B19 TiPd
functional: r2SCAN meta-GGA
formation energy per atom: -0.55 eV atom⁻¹

AgCuSe (copper silver selenide) in Cmcm
functional: r2SCAN meta-GGA
formation energy per atom: -0.11 eV atom⁻¹

RbAu3S2 in P-3m1
functional: HSE06 hybrid DFT
formation energy per atom: -0.53 eV atom⁻¹

La8Ni5Al3I3 in P-6m2
functional: r2SCAN meta-GGA
formation energy per atom: -0.72 eV atom⁻¹

Cs2GaH4I in I-42m
functional: r2SCAN meta-GGA
formation energy per atom: -0.62 eV atom⁻¹

Sr2Pd3Hg in R-3m
functional: r2SCAN meta-GGA
formation energy per atom: -0.63 eV atom⁻¹

CuNiS4 in P21/c
functional: DFT (PBE)
formation energy per atom: -0.18 eV atom⁻¹

KFe3OF8 in P4/mmm
functional: r2SCAN+U
formation energy per atom: -2.56 eV atom⁻¹

MnRuF7 in P3m1
functional: r2SCAN+U
formation energy per atom: -2.26 eV atom⁻¹

TiCrC2 in P63/mmc
functional: r2SCAN meta-GGA
formation energy per atom: -0.16 eV atom⁻¹

AgTi3S6 in P-31c
functional: r2SCAN meta-GGA
formation energy per atom: -1.35 eV atom⁻¹

Mn2Ni2GeTe in P-4m2
functional: r2SCAN meta-GGA
formation energy per atom: -0.29 eV atom⁻¹

Na2DyScSe4 in R-3m
functional: DFT-LDA
formation energy per atom: -1.66 eV atom⁻¹

Ti2NbB6 in P6/mmm, no spin
functional: r2SCAN meta-GGA
formation energy per atom: -1.00 eV atom⁻¹

LaAuIn2 in Cmcm
functional: DFT (PBE)
formation energy per atom: -0.59 eV atom⁻¹

LiMgVF7 in C2
functional: r2SCAN+U
formation energy per atom: -3.31 eV atom⁻¹